DFT-r2SCAN predicts that the (110) Ir5Cr surface [Amm2] (5.7 Å thin film) (remark: doubtful) has a surface formation energy of 2.78 J m⁻².
DFT-r2SCAN gives PbCd3S4 [Pm-3m] (remark: doubtful: it includes the strain energy of another functional's geometry) an E_f of -0.65 eV atom⁻¹.